Computed values

We ran SevenNet-0 (machine-learned potential) on K₂VCS (P6̄m2, no. 187) and found that its volume is 23 Å³/atom.